Computed values

| Compound | Space group | Method | Calculated E_gap [eV] |
|---|---|---|---|
| HgZn3S2Se2 | #160 | evGW0@PBEsol | 1.63 |